First-principles data

Ag₃Sn [Fm-3m, No. 225] was studied in LDA, where its average DOS within approximately ±0.2 eV of the Fermi level equals 0.218 states/eV per atom and its average electron speed at the Fermi level equals 11.71 10⁵ m/s.
RhAl₂ [Fm-3m, No. 225] was studied in r2SCAN, where its average DOS within approximately ±0.2 eV of the Fermi level equals 0.460 states/eV per atom and its average electron speed at the Fermi level equals 8.386 10⁵ m/s.
Ga₂B₂N₃P [Pmm2, No. 25] was studied in LDA, where its average DOS within approximately ±0.2 eV of the Fermi level equals 0.207 states/eV per atom.
ordered Zr₀.₅Ti₀.₅Si [Pmn2₁, No. 31] (-4.5% [010] uniaxial strain) was studied in r2SCAN (remark: doubtful: the average over energy may be far from the value at the Fermi level itself, and can even change the other way), where its average DOS within approximately ±0.2 eV of the Fermi level equals 0.268 states/eV per atom.
Within PBEsol, Pt₂PdCoSi₄ [Pm, No. 6] is found to have an average DOS within approximately ±0.2 eV of the Fermi level of 0.276 states/eV per atom.
Within PBE+D3(BJ), AuBiPF [P3m1, No. 156] is found to have an average DOS within approximately ±0.2 eV of the Fermi level of 0.509 states/eV per atom and an average electron speed at the Fermi level of 5.314 10⁵ m/s.
CdSnS2 [Pmm2] (on the lattice of PbSnS2) was studied in PBEsol, where its average DOS within approximately ±0.2 eV of the Fermi level equals 0.171 states/eV per atom.
cubic Laves phase CaAl₂ was studied in PW91, where its average DOS within approximately ±0.2 eV of the Fermi level equals 0.454 states/eV per atom.